DFT results

Formula; System; Method; Remark; Closest bonding distance of adsorbate Hf to surface O [Å]; Closest bonding distance of adsorbate N to surface Sn [Å]; Largest Δr(Hf–N) upon adsorption [Å]; Largest Δr(C–H) upon adsorption [Å]; Largest Δr(C–N) upon adsorption [Å]
Hf(NEtMe)4 adsorbed on bare rutile SnO2(110); coverage 0.58 per nm², intact; r2SCAN+rVV10; "partly dissociated, with a bond stretched by over 18%; at best metastable, as a reacted form is lower in r2SCAN+rVV10"; 2.10; 2.25; 0.465; 0.097; -0.056